Simulation summary

| Formula | Symmetry | Functional | Remark | Theoretical bandgap energy [eV] |
|---|---|---|---|---|
| Pb2OSe | P-4m2 | r2SCAN+rVV10 | doubtful: the gap is so narrow that the bands may be crossed or inverted | 0.1 |